According to RPBE, the (114) surface plane of Fe3Ni12Ge [No. 123] has a RPBE molecular adsorption energy of H2O of -0.16 eV. According to RPBE, the (110) surface of Fe4Co5 [I4/mmm] has a RPBE molecular adsorption energy of H2O of -0.19 eV. According to RPBE, the (010) surface plane of TiGeSi [No. 63] has a RPBE molecular adsorption energy of H2O of -0.06 eV. According to RPBE, the (110) surface plane of Cu12As4S13 tennantite has a RPBE molecular adsorption energy of H2O of -0.21 eV. According to RPBE, the (0001) surface of Mn5Ge3 [P63/mcm] has a RPBE molecular adsorption energy of H2O of -0.56 eV. According to RPBE, the (111) surface plane of MgPtIn [No. 216] has a RPBE molecular adsorption energy of H2O of -0.53 eV. At the RPBE level, the (110) surface plane of G-phase Hf6Ni16Ge7 shows a RPBE molecular adsorption energy of H2O of -0.81 eV. According to RPBE, the (01-18) surface plane of Ti3MnCo4 [No. 166] has a RPBE molecular adsorption energy of H2O of -0.61 eV.